First-principles data

| Compound | Symmetry | Case | Theory | Remark | Result | expt. |
|---|---|---|---|---|---|---|
| HgZn2SeTe2 | P3m1 | - | AM05 | doubtful: it includes the strain energy of another functional's geometry | formation energy -0.35 eV/atom | - |
| Cd2Sc2O5 | P-3m1 | at 4 GPa | LDA | - | calculated smallest direct gap 1.513 eV | - |
| LiO8 | C2/m | - | PBE+D3(BJ) | doubtful | shortest distance from O to its first shell of neighbours 1.244 Å | - |
| MgZn3O4 | P3m1 | +2.4% biaxial strain in the (0001) plane, other dimensions held | PBE | doubtful | mean electronic relative permittivity 4.528; long-wavelength refractive index (mean over directions) 2.128 | - |
| WMoS3Se | P3m1 | at 2 GPa | GW (G0W0 from LDA) | doubtful | calculated band gap 1.10 eV | - |
| NbP | I41md | -3% uniaxial strain along [110] | PET-OMAD-S (machine-learned potential) | - | volume 15.4 Å³/atom | - |
| AlB3N4 | Pmm2 | at 0.5 GPa | PBE+D3(BJ) | - | volume 10.1 Å³/atom | - |
| Co2AlNi | Pmmm | - | PET-OMat-S (machine-learned potential) | - | lowest optical phonon at the zone centre (negative if imaginary) 200.9 cm⁻¹ | - |
| Cd3SnTe4 | Pm-3m | - | PET-OMat-S (machine-learned potential) | - | volume 29.7 Å³/atom | - |
| Pb2FeNbO6 | P4/mmm | +0.8% uniaxial strain along [001] | PBEsol | - | lattice constant a 3.945 Å; lattice constant c 7.983 Å; density 8.811 g/cm³; mean distance to the nearest neighbour 2.106 Å; shortest distance from O to its first shell of neighbours 1.972 Å; longest distance from O to its first shell of neighbours 2.013 Å | unstrained PbNb0.5Fe0.5O3 (alloy, rhombohedral perovskite, R3m): density 8.47 g/cm³ (ceramic, 298 K, X-ray density, X-ray diffraction) |
| In3GaSe3S | P3m1 | - | PBE+D4 | doubtful: it includes the strain energy of another functional's geometry | formation energy -0.52 eV/atom | - |
| CoAuCuIn | F-43m | - | LDA | - | density of states within about 0.2 eV of the Fermi level 0.669 states/eV per atom; mean Fermi velocity 4.555 10⁵ m/s; largest spin moment on one atom 0.489 μB | - |
| Sc3Al2GaN6 | Pmm2 | on the lattice of Sc3Al2InN6 | HSE06 | - | calculated band gap 2.10 eV | - |
| Mg5S3SeTe | Imm2 | - | PBEsol | doubtful | hole mass (harmonic mean over directions) 0.634 m_e | - |
| Nb2Re2Se7Te | Pm | +1.5% biaxial strain in the (001) plane | PBE+D3(BJ) | - | density of states within about 0.4 eV of the Fermi level 0.554 states/eV per atom; energy relative to the unstrained cell 5.218 meV/atom; mean in-plane stress, positive in tension 2.675 GPa | - |
| NbTi2Si2Ge | P2/m | +4.5% biaxial strain in the (001) plane | r2SCAN | - | volume 16.4 Å³/atom | - |
| Sn2Ge2SSe3 | Pm | +0.8% biaxial strain in the (001) plane | rev-vdW-DF2 | - | lattice constant a 4.499 Å; lattice constant b 4.017 Å; lattice constant c 11.11 Å; density 5.389 g/cm³; mean distance to the nearest neighbour 2.642 Å; shortest distance from S to its first shell of neighbours 2.424 Å | - |
| PVO3 | P4mm | at 5 GPa | PBEsol | - | spin polarisation near the Fermi level 44.48 % | - |
| HfSnS2Se2 | P3m1 | - | r2SCAN+rVV10 | - | volume 24.2 Å³/atom | - |
| Al4PN3 | P-43m | - | PBE | without LO-TO splitting | highest zone-center phonon 577 cm-1 | - |
| MnNiO2 | I41/amd | - | PBE | - | formation energy -0.86 eV/atom | - |
| GeSSe | - | two-dimensional crystal | PBE+rVV10L | doubtful: the gap is so narrow that the bands may be crossed or inverted | calculated smallest direct gap 0.257 eV | - |
| InVO4 | I41/a | on the lattice of YVO4 | PBEsol | - | static dielectric constant 26.7 | - |
| La2GaAlO6 | R-3 | - | LDA | - | calculated band gap 4.26 eV | - |